Simulation summary

Q: What does DFT (r2SCAN) give for cubic La-Ga compound LaGa6 (Pm-3m)?
A: The density is 4.702 g/cm³, the mean distance to the nearest neighbour is 2.549 Å, the lattice constant a is 5.816 Å and the mean distance from the Ga site to its 5 nearest neighbours is 2.463 Å.

Q: What does PBE+U give for monoclinic MnMg3Si2O8 (P21/c)?
A: The volume is 11.0 Å³ per atom.

Task: estimate the DFT (LDA) result for anatase-type ZrO2 (I41/amd).
Answer: density 4.902 g/cm³, mean distance to the nearest neighbour 2.052 Å, lattice constant a 3.973 Å, lattice constant c 10.58 Å and mean distance from the Zr site to its 6 nearest neighbours 2.078 Å
As measured, ZrO2 (monoclinic, P21/c) has a density of 5.83 g/cm³ (theoretical (fully dense)).

Task: estimate the PET-OMAD-S (machine-learned potential) result for trigonal Cd4Mg2Se3Te3 (P3m1).
Answer: elastic constant C44 11.35 GPa, Poisson's ratio (Hill average) 0.362, longitudinal speed of sound in a polycrystal 3.439 km/s, transverse speed of sound in a polycrystal 1.601 km/s and elastic Debye temperature 171.6 K

Task: estimate the GFN1-xTB (tight binding) result for 2H-WSe2 (P63/mmc) ((0001) plane strained biaxially by +3%).
Answer: energy relative to the unstrained cell 20.25 meV/atom and mean in-plane stress, positive in tension 5.458 GPa

Q: What does RPBE give for ZrNb2V3N6 (P3m1)?
A: The density of states within about 0.4 eV of the Fermi level is 0.426 states/eV per atom.

Task: estimate the DFT (PBEsol) result for cubic zirconium platinum germanide (ZrPtGe) (F-43m) (at 6 GPa).
Answer: lattice constant a 6.063 Å, density 10.70 g/cm³, mean distance to the nearest neighbour 2.625 Å, shortest distance from Zr to its first shell of neighbours 2.625 Å, longest distance from Zr to its first shell of neighbours 2.625 Å and change in volume -3.417 %

Q: What does DFT (PBEsol) give for trigonal gallium scandium aluminum nitride (Ga3ScAl2N6) (P31m) ((0001) plane strained biaxially by +0.5%)?
A: The lattice constant a is 5.611 Å, the lattice constant c is 5.086 Å, the density is 4.695 g/cm³, the mean distance to the nearest neighbour is 1.932 Å, the shortest distance from Al to its first shell of neighbours is 1.887 Å and the longest distance from Al to its first shell of neighbours is 1.903 Å.

Q: What does DFT (PBE) give for hexagonal tantalum ruthenium nitride (TaRuN2) (P-6) (at 3 GPa)?
A: The volume is 11.0 Å³ per atom.

Q: What does DFT (PBEsol) give for tetragonal barium strontium hafnium oxide (BaSrHf2O6) (P4/mmm) ((001) plane strained biaxially by -1.5%)?
A: The volume is 13.7 Å³ per atom.

Q: What does DFT (PBEsol) give for Co3NiSi8 (I4/mmm) (+0.75% biaxial strain in the (001) plane)?
A: The lattice constant a is 5.378 Å, the lattice constant c is 10.56 Å, the density is 5.003 g/cm³, the mean distance to the nearest neighbour is 2.310 Å, the shortest distance from Co to its first shell of neighbours is 2.307 Å and the longest distance from Co to its first shell of neighbours is 2.309 Å.

Task: estimate the DFT (PBE) result for trigonal copper aluminum gallium oxide (Cu2AlGaO4) (P-3m1) (-2.4% (10-10) biaxial strain, out-of-plane dimension fixed) (remark: doubtful).
Answer: hole mass (harmonic mean over directions) 3.342 m_e

Q: What does RPBE give for tetragonal Zn2TeSe (P-4m2) ((100) plane strained biaxially by +0.5%)?
A: The energy relative to the unstrained cell is 0.386 meV/atom and the mean in-plane stress, positive in tension is 0.427 GPa.

Q: What does vdW-DF-cx give for NiAgSn8 (C222)?
A: The formation energy is -0.05 eV per atom.

Q: What does DFT (r2SCAN) give for trigonal AlGa2P2As (P3m1)?
A: The mean electron effective mass is 0.13 electron masses.

Q: What does DFT (PBEsol) give for orthorhombic SnGe3Si2N8 (Imm2) ((001) plane strained biaxially by -2%)?
A: The mean electron effective mass is 0.43 electron masses.

Q: What does PBE+D3(BJ) give for In8Te2Se3S3 (Pm) (+0.5% biaxial strain in the (001) plane)?
A: The longest distance from S to its first shell of neighbours is 2.576 Å and the strain normal to the (001) plane is -0.403 %.

Task: estimate the DFT (PBE) result for hexagonal Ir-Cu-Al compound IrCuAl6 (P-6m2).
Answer: lattice constant a 4.340 Å, lattice constant c 7.663 Å, density 5.548 g/cm³, mean distance to the nearest neighbour 2.507 Å, shortest distance from Ir to its first shell of neighbours 2.506 Å and longest distance from Ir to its first shell of neighbours 2.839 Å

Task: estimate the PBEsol+U result for Mn2SiMoO7 (Cm).
Answer: net magnetic moment 0.91 μB per atom

Task: estimate the DFT (PBEsol) result for rhombohedral Al2PAs (R3m).
Answer: volume 21.7 Å³ per atom

Q: What does rev-vdW-DF2 give for Ge4SSe2Te (Pm) (-3% uniaxial strain along [010], other dimensions held)?
A: The energy relative to the unstrained cell is 6.401 meV/atom and the uniaxial stress, positive in tension is -2.795 GPa.

Q: What does PET-OMat-S (machine-learned potential) give for TaNbCN (P3m1) (remark: without LO-TO splitting)?
A: The highest zone-center phonon frequency is 610 cm⁻¹.

Task: estimate the mBJ result for orthorhombic potassium copper antimonide (K2CuSb) (Cmcm).
Answer: mean electron effective mass 0.50 electron masses

Q: What does HSE06@PBE give for CdMgBr2I2 (Pmm2) (+2.4% shear strain between [010] and [001])?
A: The calculated smallest direct gap is 3.351 eV.

Q: What does DFT (PBE) give for trigonal MoSiC2 (P3m1)?
A: The lattice constant a is 3.118 Å, the lattice constant c is 5.574 Å, the density is 5.239 g/cm³, the mean distance to the nearest neighbour is 1.938 Å, the shortest distance from C to its first shell of neighbours is 1.889 Å and the longest distance from C to its first shell of neighbours is 2.116 Å.

Task: estimate the DFT (PBEsol) result for orthorhombic titanium tantalum niobium nitride (TiTaNbN3) (Pmm2).
Answer: lattice constant a 2.910 Å, lattice constant b 8.412 Å, lattice constant c 5.045 Å, density 9.784 g/cm³, mean distance to the nearest neighbour 2.177 Å and shortest distance from Ta to its first shell of neighbours 2.172 Å

Q: What does DFT (PBE) give for rhombohedral gallium scandium oxide (GaSc3O6) (R-3) (at 3 GPa)?
A: The lowest optical phonon at the zone centre (negative if imaginary) is 166.4 cm⁻¹, the mean electronic relative permittivity is 4.514, the long-wavelength refractive index (mean over directions) is 2.125 and the birefringence (extraordinary less ordinary index) is -0.113.

Task: estimate the GLLB-SC result for orthorhombic AsTaO4 (Cmmm) (at 3 GPa).
Answer: mean electron effective mass 0.46 electron masses

Q: What does DFT (PBEsol) give for WMoO6 (I4/mmm) (at 5 GPa)?
A: The change in volume is -2.063 %.

Task: estimate the DFT (PBEsol) result for trigonal zinc phosphide (Zn3P2) (P-3m1).
Answer: density of states within about 0.2 eV of the Fermi level 0.202 states/eV per atom

Task: estimate the PET-OMAD-S (machine-learned potential) result for monoclinic AlBN2 (C2/m) (remark: doubtful: it includes the strain energy of another functional's geometry).
Answer: formation energy -0.87 eV per atom

Task: estimate the WC result for orthorhombic lead scandium niobium oxide (Pb2ScNbO6) (Pmm2) (remark: doubtful: it includes the strain energy of another functional's geometry).
Answer: formation energy -2.50 eV per atom